First-principles data

DFT (r2SCAN) gives a Te substitutional on I in tetragonal BrIKRb (space group P4/mmm, tetragonal) (1 out of 8) a net spin moment of the cell of 0.998 μB and a largest spin moment on one atom of 0.455 μB.
vdW-DF-C09 gives a neutral Ir vacancy in tetragonal InIrRhZr (space group I-4m2, tetragonal) (32-atom simulation cell, with respect to the elemental phases) (remark: doubtful: it includes the strain energy of another functional's geometry) a formation energy of 2.0 eV.